BaFe2(P2O7)2 (P-1) | r²SCAN+U | phonon free energy Fph(50 K): 92 meV/atom | phonon free energy Fph(100 K): 91 meV/atom | phonon free energy Fph(200 K): 83 meV/atom | phonon free energy Fph(298 K): 70 meV/atom | phonon free energy Fph(600 K): -4 meV/atom | phonon free energy Fph(1000 K): -152 meV/atom
Na2P2S6 (P21/m), electrons | r²SCAN + spin-orbit coupling | Seebeck coefficient α for a doping density of 1e+18/cm³ at 900 K: -746 uV/K | Seebeck coefficient α for a doping density of 1e+19/cm³ at 900 K: -548 uV/K | Seebeck coefficient α for a doping density of 1e+20/cm³ at 900 K: -349 uV/K | Seebeck coefficient α for a doping density of 1e+21/cm³ at 900 K: -151 uV/K
In1 Pt1 Sc1 (P-62m, No. 189) | r²SCAN | λep: 0.69 | relative contribution of the three lowest phonon branches to λ: 29 % | Tc: 3.0 K | anisotropic superconducting transition temperature: 3.7 K | critical temperature Tc estimated with McMillan's equation: 3.4 K | superconducting transition temperature from the Allen–Dynes formula: 3.5 K
Sb2 Sc1 Zr3 (I4mm, No. 107) | r²SCAN | phonon free energy Fph(50 K): 28 meV/atom | phonon free energy Fph(100 K): 24 meV/atom | phonon free energy Fph(200 K): 3 meV/atom | phonon free energy Fph(298 K): -28 meV/atom | phonon free energy Fph(600 K): -168 meV/atom | phonon free energy Fph(1000 K): -413 meV/atom